Calculated properties

a free-standing (112) slab of tetragonal (P42/nmc) HfO₂ with 7 cation layers (indexed on a 3.6 × 3.6 × 5.2 Å cell, bare) was studied in HSE06 on r2SCAN+rVV10 geometries (remark: not checked against measurements), where its energy of the crystal that it was cut from relative to the bulk monoclinic (P21/c) phase equals 154.7 meV per cation.

an unsupported (001) nanosheet comprising 8 cationic layers of orthorhombic Pca21-Hf₀.₅Zr₀.₅O₂ (polar axis c, Hf and Zr in alternate planes, in-plane lattice relaxed, with areas as cut, bare, faces named by its polarization as cut) was studied in r2SCAN on r2SCAN+rVV10 geometries (remark: not checked against measurements), where its energy of the crystal that it was cut from relative to the bulk monoclinic (P21/c) phase equals 55.3 meV per cation.

a freestanding (111)-oriented film of cubic ZrO₂ (P-43m, 3 cation layers thick) (bare, held to its symmetry) was studied in HSE06 on r2SCAN+rVV10 geometries (remark: not checked against measurements), where its energy of the crystal that it was cut from relative to the bulk monoclinic (P21/c) phase equals 124.0 meV per cation.